First-principles data

compound, case, method, remark, thermochemical threshold energy at 0 K [eV]
electron-induced dipolar dissociation of gaseous SiF2I into F⁻ and SiFI⁺, -, r²SCAN-D4//ωB97X-D3(BJ), not checked against measurements, 10.83
AsBr2⁻ + Br dissociation channel of electron attachment to an isolated AsBr3 molecule, -, PBE0-D3(BJ)//ωB97X-D3(BJ), not checked against measurements; a ground state's spin is unsure, 0.78
electron-impact ion-pair formation from gas-phase TiCl3(O2CH) yielding TiCl3⁻ and rearranged O2CH⁺, -, B2GP-PLYP-D3(BJ)//ωB97X-D3(BJ), not checked against measurements, 9.66
the gas-phase dissociative electron attachment e⁻ + CF3CH2CH3 → CH3CHCF3⁻ + H, "parent molecule: 1,1,1-trifluoropropane", r²SCAN-D4//ωB97X-D3(BJ), not checked against measurements, 3.04
gas-phase dissociative ionization e⁻ + GaMe(CF3) → Ga(CF3) + CH3⁺ + 2 e⁻, -, ωB97M-V//ωB97X-D3(BJ), not checked against measurements, 11.01
CH3CF2CF2⁺ + F + 2e⁻ channel in electron ionization of gaseous CF3CF2CH3, "parent molecule: 1,1,1,2,2-pentafluoropropane", B2GP-PLYP-D3(BJ)//ωB97X-D3(BJ), this method's mean absolute error is over its lab check's limit, 13.85
dissociative ionization of gaseous VO by electron impact to give V + O⁺ + 2 e⁻, -, CCSD(T)//ωB97X-D3(BJ), not checked against measurements; some of this molecule's thresholds have a large triples correction; a ground state's spin is unsure, 20.00
ionizing collision of an electron with a free RuOF4 molecule producing RuOF3 + F⁺ + 2e, -, CCSD(T)//ωB97X-D3(BJ), not checked against measurements; some of this molecule's thresholds have a large triples correction, 20.32
reaction Sr(O2CH)2(g) + e⁻ → Sr(O2CH)⁺(g) + O2CH⁻(g) + e⁻, -, r²SCAN-D4//ωB97X-D3(BJ), not checked against measurements, 7.21
the gas-phase dissociative electron attachment e⁻ + ReO2Br → ReOBr + O⁻, -, CCSD(T)//ωB97X-D3(BJ), not checked against measurements; some of this molecule's thresholds have a large triples correction, 5.47
gas-phase dissociative ionization e⁻ + Ta(NtBu)H2 → TaH2 + NtBu⁺ (rearranged) + 2 e⁻, -, ωB97M-V//ωB97X-D3(BJ), "not checked against measurements; unsure, as CCSD(T) disagrees; a ground state's spin is unsure", 12.31
the gas-phase dissociative ionization e⁻ + OsO2F → OsOF + O⁺ + 2 e⁻, -, B2GP-PLYP-D3(BJ)//ωB97X-D3(BJ), not checked against measurements, 19.92
gas-phase dissociative ionization e⁻ + CF3CF=CHF → CF3CCHF⁺ (rearranged) + F + 2 e⁻, "parent molecule: (Z)-1,2,3,3,3-pentafluoropropene", PBE0-D3(BJ)//ωB97X-D3(BJ), -, 12.77
the gas-phase dissociative ionization e⁻ + InMe(NiPr2) → In(NiPr2) + CH3⁺ + 2 e⁻, -, B2GP-PLYP-D3(BJ)//ωB97X-D3(BJ), not checked against measurements, 10.38
gas-phase dissociative electron attachment e⁻ + SnMeCl2 → SnCl2 + CH3⁻, -, r²SCAN-D4//ωB97X-D3(BJ), not checked against measurements, 1.04
ionizing collision of an electron with a free GaClI2 molecule producing GaClI + I⁺ + 2e, -, PBE0-D3(BJ)//ωB97X-D3(BJ), not checked against measurements, 13.18
C2HF3⁺ + F + 2e⁻ channel in electron ionization of gaseous CHF2CF2, "parent molecule: 1,1,2,2-tetrafluoroethyl radical", CCSD(T)//ωB97X-D3(BJ), not checked against measurements, 12.57
gas-phase dissociative electron attachment e⁻ + Al(C5Me5)Me → AlMe + C5Me5⁻, -, r²SCAN-D4//ωB97X-D3(BJ), not checked against measurements, 0.87
NO⁻ formation from Fe(CO)2(NO)2 by gas-phase DEA with loss of neutral Fe(CO)2(NO), -, ωB97M-V//ωB97X-D3(BJ), not checked against measurements; spin-contaminated, 1.46
the gas-phase dissociative electron attachment e⁻ + GeF3(OH) → GeF2(OH)⁻ + F, -, r²SCAN-D4//ωB97X-D3(BJ), not checked against measurements, 2.05
gas-phase dissociative electron attachment e⁻ + Mg(NEtMe)(OH) → Mg(NEtMe)⁻ + OH, -, B2GP-PLYP-D3(BJ)//ωB97X-D3(BJ), not checked against measurements, 3.64
the gas-phase ion-pair formation e⁻ + SbPhCl2 → SbCl2⁻ + Ph⁺ + e⁻, -, PBE0-D3(BJ)//ωB97X-D3(BJ), not checked against measurements; a ground state's spin is unsure, 9.31
electron-induced dipolar dissociation of gaseous AlHF into F⁻ and AlH⁺, -, r²SCAN-D4//ωB97X-D3(BJ), not checked against measurements, 10.28
ZrH⁺ + Cl + 2e⁻ channel in electron ionization of gaseous ZrHCl, -, CCSD(T)//ωB97X-D3(BJ), not checked against measurements, 11.86
gas-phase dissociative electron attachment e⁻ + HfCp(OMe)2 → Hf(OMe)2⁻ + Cp, -, B2GP-PLYP-D3(BJ)//ωB97X-D3(BJ), not checked against measurements, 4.13
gas-phase ion-pair formation e⁻ + GaMe2(NHMe) → GaMe(NHMe)⁺ + CH3⁻ + e⁻, -, PBE0-D3(BJ)//ωB97X-D3(BJ), not checked against measurements, 9.42
gas-phase ion-pair formation e⁻ + TiCl3(NHtBu) → TiCl2(NHtBu)⁺ (rearranged) + Cl⁻ + e⁻, -, B2GP-PLYP-D3(BJ)//ωB97X-D3(BJ), not checked against measurements, 7.96
dissociation of an isolated B(O)H molecule into BH and O⁻ upon capture of a free electron, -, r²SCAN-D4//ωB97X-D3(BJ), not checked against measurements, 8.36
gas-phase dissociative electron attachment e⁻ + Ge(tBu)Cl3 → Ge(tBu)Cl2⁻ + Cl, -, B2GP-PLYP-D3(BJ)//ωB97X-D3(BJ), not checked against measurements, 1.19
GeH(C2H4)⁻ + H dissociation channel of electron attachment to an isolated GeH2(C2H4) molecule, -, PBE0-D3(BJ)//ωB97X-D3(BJ), not checked against measurements, 1.28
the gas-phase dissociative ionization e⁻ + Zr(MeCp)2(OMe) → Zr(MeCp)2⁺ + OCH3 + 2 e⁻, -, B2GP-PLYP-D3(BJ)//ωB97X-D3(BJ), not checked against measurements, 9.93
the gas-phase dissociative electron attachment e⁻ + AlCl2Br → AlCl2 + Br⁻, -, ωB97M-V//ωB97X-D3(BJ), not checked against measurements, 1.00